orthorhombic BaCdSiSe₄ (space group No. 40); r²SCAN+rVV10; volume 29.1 Å³ per atom
ScMo2Sn6 (space group C222); r2SCAN meta-GGA; volume 20.6 Å³ per atom
hexagonal LuCo₃Cu₂ (space group No. 191); r2SCAN meta-GGA; volume 13.6 Å³ per atom
hexagonal Rb₂Pt (space group No. 194); r2SCAN meta-GGA; volume 33.7 Å³ per atom